r²SCAN gives YMn2Pd9 [P4/mmm] a compression modulus of 151 GPa.
r²SCAN predicts that Fe₃Co₄Al intermetallic [P4/mmm] has a compression modulus of 203 GPa.